Computed values

additional H atom in a-W2C, individual cell, minimum-energy site, local environment: W at 1.86, 1.86, 1.89 Å by r2SCAN (remark: a learned potential made the glass) -> ν_min of the three H modes (host fixed) 1184 cm-1, ν_2 of H (fixed host, ν_1 ≤ ν_2 ≤ ν_3) 1215 cm-1, H vib. freq. (highest of 3, fixed host) 1527 cm-1
the reaction HI* → H* + I* on Ir(111) precovered with 1.9 (MeCp) per nm², 1.61 nm² cell by RPBE//rev-vdW-DF2 (remark: the saddle is mainly another motion than the bond's breaking) -> reverse activation energy relative to the separately adsorbed products 1.87 eV
Zr (space group #194), chromium on the zirconium site at the prism-plane a-type edge dislocation, b = 1/3⟨11-20⟩, line direction [0001], slip plane (1-100), one defect per 10.2 Å of dislocation line by PBEsol -> distance between Cr and its closest neighboring atom in the bulk 3.08 Å, net charge on the chromium atom from Löwdin population analysis, in the bulk 0.50 e, Hirshfeld-projected atomic moment of chromium at a bulk site, away from the dislocation 3.06 μ_B
gas-phase dissociation Ru(NH2)(hfac)(CO)2⁺ → Ru(NH2)(CO)2 + hfac⁺ (rearranged), hfac: hexafluoroacetylacetonato by ωB97M-V//ωB97X-D3(BJ) (remark: not checked against measurements) -> energy of dissociation at 0 K 5.65 eV